Relaxed structures from a DFT study of N on O's site near the interface of amorphous HfO2 on amorphous InGaZn4O7

They can include metastable forms and reference structures, such as a clean host or a free molecule. Learned potentials proposed many of the starting structures, and made any amorphous part.

A periodic cell (Ga22Hf80In22NO313Zn88, charge +2, net moment 1 μB), relaxed in HSE06:
526
Lattice="11 11 0 -11 11 0 0 0 26.5684" pbc="T T T"
O -6.619 8.615 0.121
O 4.424 8.514 0.432
O 2.895 6.476 0.524
O 0.147 7.233 0.585
O -0.071 18.105 0.553
O 2.943 17.476 0.655
In 1.497 2.504 0.829
O 6.867 9.056 0.817
In 1.494 13.508 0.847
Zn 1.992 8.229 0.87
O -4.227 8.94 0.897
O -1.312 9.49 0.858
O -1.239 20.507 0.874
Zn 0.071 10.863 0.978
Zn -3.661 7.078 1.106
Zn -3.677 18.146 1.127
Zn 0.21 21.784 1.069
O -4.835 5.526 1.322
O -4.869 16.581 1.332
O 1.295 4.479 1.406
Zn -8.132 8.359 1.446
O 1.761 9.982 1.427
Zn -5.085 12.782 1.415
Zn 5.923 12.823 1.408
O -9.116 9.959 1.532
In 8.076 10.565 1.52
O -5.815 10.963 1.515
O 5.149 11.03 1.461
O 1.306 15.464 1.456
In -3.052 10.498 1.574
N 4.522 8.119 1.719
Zn 4.341 6.139 1.916
O -0.106 1.594 2.016
O -0.145 12.608 1.988
Zn 4.415 17.016 1.969
Zn 3.293 10.965 2.102
Zn -0.859 7.958 2.204
Zn -7.653 11.061 2.167
O 7.855 12.465 2.242
Zn -0.83 18.916 2.188
O -3.18 12.422 2.297
Zn -5.456 9.121 2.494
O 2.633 12.799 2.46
O -8.352 12.871 2.455
Zn 5.629 9.391 2.592
O -5.585 14.238 2.571
O 5.416 14.211 2.618
O -2.091 4.135 2.692
Zn -4.077 4.37 2.716
O -2.119 15.124 2.702
Zn -4.099 15.42 2.706
Ga -1.664 2.381 2.758
O -2.561 7.236 2.779
Ga -1.702 13.367 2.762
O -2.582 18.267 2.796
O -6.762 7.794 2.879
Zn 1.477 5.199 3.134
Zn 1.475 16.173 3.201
O 3.463 5.583 3.573
O -3.946 9.938 3.569
O 7.12 10.048 3.599
O 3.456 16.407 3.612
Zn 1.018 1.849 3.711
O 0.125 6.49 3.672
Zn 0.994 12.818 3.697
In -7.237 14.216 3.699
In 3.727 14.189 3.715
O 0.113 17.503 3.657
O -0.694 9.157 3.924
O -0.723 20.173 3.925
O 4.059 10.447 3.953
O -7.005 10.58 4.017
In -1.956 5.707 4.131
In -1.961 16.71 4.132
O 1.776 3.576 4.372
Zn -5.212 11.222 4.386
O 1.731 14.509 4.405
O -1.011 1.886 4.494
Zn -2.779 8.698 4.478
Zn 8.247 8.698 4.45
Zn 5.791 11.269 4.461
O -1.009 12.856 4.486
O -3.9 4.871 4.638
O 2.268 8.255 4.553
O -3.916 15.888 4.633
Ga 3.631 18.034 4.605
O 2.2 19.34 4.599
Zn -0.833 10.929 4.724
Zn 10.155 10.947 4.732
Ga 0.444 7.939 4.769
Ga 0.412 18.943 4.776
Ga 3.447 6.803 4.997
O -5.981 13.087 5.028
Ga 2.795 9.961 5.148
O -9.706 11.312 5.088
O 1.337 11.257 5.074
O 4.998 13.058 5.053
Ga -8.254 10.022 5.17
Zn -4.617 14.361 5.494
Zn 6.352 14.362 5.5
O 5.047 7.395 5.624
O -2.694 7.189 5.672
O -5.937 7.379 5.704
O -2.722 18.195 5.676
Zn 1.003 4.62 5.869
O -0.964 4.941 5.865
Zn 1.061 15.667 5.898
O -0.946 15.948 5.853
Zn -1.453 3.04 6.098
Zn -4.468 6.138 6.1
O -2.099 10.384 6.089
O 8.904 10.407 6.109
Zn -1.405 14.046 6.09
Zn -4.473 17.152 6.093
O 2.383 5.975 6.322
O 2.386 17.073 6.269
O 6 10.822 6.414
O -4.982 10.856 6.371
O 0.148 7.915 6.58
Ga 1.22 12.316 6.626
O 0.083 18.92 6.576
Ga 1.198 1.325 6.657
O -3.21 13.411 6.718
O 7.762 13.396 6.733
Zn 5.311 8.936 6.835
Zn -5.642 8.984 6.754
Zn -6.32 12.316 6.764
Zn 4.693 12.309 6.807
O 0.476 2.975 6.911
O -7.69 9.509 6.885
O 3.286 9.463 6.885
Ga -3.302 11.499 6.927
O 0.501 13.968 6.9
O -5.647 15.514 6.893
O 5.365 15.498 6.901
Ga 7.683 11.482 6.956
In -1.532 6.562 7.329
In -1.534 17.556 7.324
Zn -0.794 9.558 7.356
O -8.137 12.129 7.41
O 2.872 12.095 7.4
Zn -0.814 20.552 7.372
Zn 3.711 16.294 7.494
Zn 3.723 5.211 7.626
Zn 1.98 18.64 7.563
O 0.113 0.286 7.711
Zn 1.942 7.644 7.679
O 0.109 11.296 7.683
O -3.361 5.529 7.986
O -3.372 16.528 7.984
O -4.653 8.344 8.355
O 6.261 8.301 8.418
In -4.401 14.668 8.422
In 6.582 14.661 8.439
Ga -8.325 10.449 8.475
Ga 2.687 10.455 8.486
O -5.756 13.041 8.5
O 5.253 13.018 8.531
Zn 0.632 3.878 8.715
O -0.288 5.589 8.724
O -1.607 8.39 8.727
O -3.303 11.261 8.734
Zn 0.656 14.882 8.701
O -0.31 16.565 8.72
O -1.621 19.382 8.747
O 3.449 6.867 8.802
O 7.698 11.237 8.759
O 1.46 20.087 8.834
O 1.445 9.127 8.879
O 2.621 15.149 8.896
O 3.496 17.896 8.855
O 2.594 4.131 8.965
Zn -7.678 13.336 9.225
Zn 3.328 13.361 9.226
Ga 0.259 0.913 9.446
Ga 0.256 11.924 9.421
Zn -6.359 8.353 9.468
In -4.245 6.459 9.615
O 4.192 10.232 9.632
O -6.796 10.253 9.599
Zn -5.248 11.542 9.598
Zn 5.75 11.512 9.633
In -4.251 17.482 9.615
Zn 4.568 8.295 9.688
O -0.311 2.583 9.804
In 7.707 9.334 9.834
In -3.306 9.351 9.791
O -8.943 11.766 9.832
O 2.055 11.794 9.816
O -0.303 13.594 9.795
O -5.661 15.938 10.04
O 5.363 15.904 10.029
In -0.109 8.96 10.29
In -0.066 19.934 10.291
O -0.898 10.898 10.362
O 10.129 10.877 10.389
Zn -2.736 12.36 10.423
Zn 8.274 12.359 10.428
O -3.642 14.132 10.397
O 7.387 14.134 10.403
In 3.295 5.549 10.482
Ga -0.704 5.933 10.459
In 3.309 16.515 10.451
Ga -0.705 16.92 10.454
O -2.548 6.122 10.873
O -4.925 7.987 10.852
O 6.224 8.039 10.929
O -2.552 17.113 10.861
O 0.55 18.12 11.045
O 0.509 7.16 11.061
O -4.093 10.991 11.079
O 6.937 11.002 11.105
O -6.933 13.109 11.057
O 4.08 13.106 11.052
Zn -5.438 14.372 11.36
Zn 5.583 14.358 11.366
O -2.07 8.883 11.474
In -7.655 10.982 11.539
In 3.327 11.021 11.546
O -2.008 19.864 11.495
Zn -2.544 4.275 11.631
O 3.738 7.323 11.604
Zn -2.564 15.273 11.625
O -0.526 4.568 11.702
O -0.566 15.559 11.707
Zn -0.234 2.628 11.764
Zn -0.226 13.632 11.754
O -9.388 9.814 11.937
O 1.569 9.906 11.96
Zn 2.028 8.05 12.127
O 2.309 15.619 12.074
O 3.72 17.915 12.068
O 2.405 4.707 12.174
Zn -1.564 10.639 12.235
Zn 9.438 10.627 12.243
Zn 2.058 18.958 12.164
O -1.917 12.611 12.281
O 9.093 12.612 12.297
Zn -8.245 13.694 12.406
Zn 2.749 13.697 12.413
Zn -2.678 7.396 12.545
Zn -2.721 18.39 12.52
Ga -5.821 7.947 12.564
Ga 5.175 8.024 12.595
O -6.273 9.731 12.574
O 4.74 9.824 12.619
Zn -4.62 10.782 12.932
O 1.036 1.852 12.958
Zn 6.409 10.825 12.955
O 1.015 12.878 12.986
Zn 0.571 5.486 13.087
Zn 0.561 16.45 13.07
O -5.851 14.998 13.19
O 5.154 15.029 13.167
O -4.439 7.04 13.413
O 6.519 7.017 13.414
O -7.25 11.922 13.458
O 3.691 11.995 13.465
O -2.814 15.101 13.548
O -2.798 4.122 13.552
Zn 3.492 16.138 13.615
O 1.451 7.161 13.733
Zn -9.94 10.852 13.686
Zn 1.044 10.901 13.712
Zn 3.496 4.965 13.814
O -4.447 12.604 13.796
O 6.554 12.647 13.791
O 1.384 18.127 13.773
O -1.413 6.671 13.871
O -0.797 9.982 13.871
Ga -2.726 13.275 13.853
Ga 8.284 13.294 13.864
O -1.474 17.667 13.881
O -0.792 20.981 13.889
Zn -4.494 5.1 13.965
Zn -4.497 16.085 13.962
Zn -0.227 8.142 14.318
O -3.831 9.596 14.29
O 7.176 9.583 14.274
Zn -0.268 19.117 14.324
O 2.938 3.133 14.426
O 2.957 14.247 14.42
O -0.063 4.286 14.635
O 4.499 8.157 14.632
Zn -6.912 10.245 14.606
Zn 4.066 10.301 14.593
O -0.07 15.285 14.643
O -6.478 8.203 14.726
Hf -6.182 13.194 14.697
Hf 4.808 13.265 14.67
O -8.805 9.727 14.895
O 2.197 9.748 14.916
Hf 1.092 2.667 14.984
Hf 1.141 13.716 14.987
O -1.706 12.523 15.178
O 9.326 12.553 15.183
Hf -1.726 16.267 15.346
Hf -1.711 5.279 15.352
Hf 2.58 7.723 15.414
Hf -2.253 10.332 15.375
Hf 8.743 10.323 15.373
O 3.107 16.775 15.438
Hf 2.571 18.723 15.417
O 3.055 5.75 15.508
Hf 6.51 7.837 15.511
Hf -4.489 7.856 15.524
O -3.724 5.911 15.607
O -10.043 11.832 15.585
O 0.975 11.88 15.607
O -3.74 16.888 15.608
O -6.218 11.667 16.032
O 4.77 11.706 16.001
O -5.943 14.758 16.044
O 5.109 14.786 16.035
O 0.643 7.929 16.136
O -2.519 8.353 16.112
O -2.539 19.346 16.112
O -2.798 3.781 16.23
O -2.813 14.762 16.225
O 0.635 18.965 16.156
O 7.537 11.475 16.529
O -0.732 10.001 16.609
O -3.447 11.445 16.577
O -0.773 21 16.642
O 1.795 3.286 16.8
O 1.825 14.329 16.822
Hf -9.703 10.26 16.861
Hf 1.318 10.291 16.869
O -5.619 6.559 17.015
O 5.392 6.581 17.007
O -5.12 9.088 17.022
O 5.841 9.113 16.959
O -1.174 6.036 17.145
Hf 3.385 15.64 17.106
O -1.182 17.03 17.132
Hf 3.357 4.588 17.166
O 2.907 8.748 17.19
O -8.102 8.754 17.193
Hf -2.266 13.074 17.213
Hf 8.731 13.079 17.211
Hf -4.412 4.72 17.361
Hf -4.413 15.698 17.364
Hf -0.902 8.053 17.452
Hf -0.917 19.035 17.464
Hf 5.846 11.072 17.639
Hf -5.143 11.05 17.682
O -0.76 3.505 18.052
O -9.072 11.684 18.069
O 1.942 11.71 18.084
O -0.762 14.508 18.054
Hf -6.529 7.914 18.187
Hf 4.485 7.922 18.181
O -0.86 1.034 18.294
O 2.991 6.211 18.343
O -0.863 12.029 18.307
O -3.77 13.821 18.316
O 7.239 13.858 18.316
O 2.972 17.215 18.325
Hf 0.895 2.285 18.503
Hf 0.899 13.31 18.514
O -6.117 15.243 18.506
O 4.875 15.255 18.489
O 0.334 9.392 18.641
O 0.312 20.386 18.65
O -3.329 5.805 18.742
O -3.332 16.759 18.725
O -2.242 8.656 18.927
O 4.74 9.876 18.946
O -2.263 19.646 18.926
O -6.273 9.861 18.975
O -3.523 11.245 19.044
O 7.487 11.273 18.994
O 2.325 3.786 19.18
Hf -1.465 5.082 19.171
O -5.915 12.465 19.222
O 5.093 12.483 19.201
O 2.301 14.789 19.231
Hf -1.469 16.085 19.183
O 0.329 6.875 19.37
O 0.298 17.856 19.357
Hf -1.646 10.599 19.572
Hf 9.353 10.595 19.551
O -5.373 7.412 19.843
O 5.649 7.444 19.852
Hf 1.865 5.676 20.062
Hf -6.817 14.195 20.085
Hf 4.172 14.227 20.074
Hf 1.844 16.67 20.078
Hf -3.347 7.674 20.287
Hf 7.659 7.715 20.339
Hf -3.809 12.959 20.315
Hf 7.193 12.972 20.286
O -2.361 3.612 20.369
Hf 1.058 8.743 20.369
O -2.363 14.599 20.367
Hf 1.048 19.747 20.374
O 0.622 1.976 20.509
O 2.385 10.293 20.549
Hf 4.336 10.965 20.523
O 0.607 12.983 20.522
O 2.762 7.556 20.624
O -8.617 10.289 20.566
Hf -6.655 10.944 20.564
O 2.744 18.557 20.631
O -0.064 4.661 20.717
O -0.082 15.661 20.736
O 8.963 12.102 20.837
O -2.013 6.386 20.9
O -2.033 12.094 20.869
O -2.046 17.384 20.935
O -0.128 10.313 21.058
O 3.313 12.655 21.148
O -5.115 14.393 21.108
O 5.889 14.399 21.093
O -0.141 21.32 21.053
O 3.545 4.951 21.188
O -7.681 12.641 21.183
O 3.565 15.986 21.19
O -2.645 9.49 21.31
O 8.335 9.502 21.287
O -4.854 11.496 21.443
O 6.146 11.496 21.42
Hf -0.996 2.708 21.548
Hf -1.012 13.717 21.568
Hf -6.323 7.374 21.676
Hf 4.679 7.395 21.671
Hf -9.432 11.689 21.83
Hf 1.575 11.699 21.814
O -6.289 9.422 21.904
O 4.681 9.454 21.885
O -0.066 7.967 22.108
O -0.082 18.978 22.083
O -4.286 7.956 22.165
O 6.675 8.012 22.221
O 1.391 5.947 22.322
O 1.385 16.933 22.313
Hf -0.773 5.857 22.401
Hf -0.78 16.867 22.442
O 5.715 5.883 22.649
O -5.282 5.875 22.671
Hf -4.401 10.014 22.712
Hf 6.512 10.068 22.738
O -3.165 13.53 22.675
O 7.832 13.515 22.659
Hf -1.123 9.867 22.85
Hf 9.846 9.861 22.838
O -0.183 1.12 22.934
O 1.688 3.228 22.928
Hf 6.526 15.066 22.938
O -9.353 9.708 23.003
O 1.644 9.702 23.001
O -0.146 12.125 22.962
O 1.732 14.265 22.983
Hf -4.484 15.057 22.969
Hf 2.928 4.627 23.105
Hf 2.953 15.691 23.138
O -0.726 3.922 23.171
O -0.721 14.926 23.194
O -2.721 5.507 23.397
O 3.538 7.327 23.351
O -2.752 16.482 23.442
O 3.54 18.253 23.363
Hf 1.507 7.705 23.486
Hf 1.508 18.703 23.465
O -2.722 10.881 23.565
O 8.238 10.868 23.556
O -6.405 14.459 23.614
O 4.619 14.461 23.62
O 2.418 11.984 23.739
O -8.665 11.993 23.784
O -2.243 19.299 23.833
O -2.18 8.296 23.85
Hf -3.895 7.062 24.108
Hf -3.901 18.056 24.112
O 5.728 11.521 24.23
O -5.286 11.593 24.244
Hf 0.522 2.434 24.47
O -4.939 8.883 24.499
Hf 0.517 13.493 24.483
O -0.071 17.717 24.476
O -0.012 6.713 24.566
O 5.778 8.74 24.633
Hf -3.26 12.505 24.646
Hf 7.766 12.533 24.602
O -0.165 9.618 24.736
O -0.227 20.643 24.714
O 2.494 5.703 24.8
Hf -6.949 12.866 24.848
Hf 4.05 12.889 24.849
Zn -1.88 4.156 24.852
O 7.177 14.594 24.934
Zn -1.888 15.138 24.892
O 2.446 16.662 24.869
Hf -9.17 10.415 24.985
Hf 1.851 10.477 24.952
O -3.851 14.562 24.97
O -1.463 2.081 25.088
O -1.477 13.107 25.102
O 5.576 6.044 25.264
O -5.404 6.135 25.272
O 2.247 8.465 25.328
O 2.131 19.399 25.281
Hf 3.968 7.148 25.381
Hf -7.112 7.157 25.471
O 2.372 2.938 25.56
O 2.405 13.881 25.591
Hf -1.17 19.087 25.646
O -0.049 4.086 25.696
Hf -1.172 8.106 25.655
O -0.022 15.109 25.732
O -7.35 11.014 25.75
O 3.676 10.983 25.76
O -2.766 6.922 25.927
O -2.83 17.976 25.925
O 0.823 0.873 26.044
O 0.806 11.904 25.998
Hf -5.449 10.174 26.054
Hf 5.621 10.239 26.084
Zn 5.914 15.409 26.247
Hf 1.083 5.592 26.294
O -3.724 11.38 26.313
O 7.279 11.446 26.289
Zn -5.102 15.368 26.311
O -5.928 13.586 26.385
O 5.125 13.604 26.351
Hf 1.077 16.642 26.404
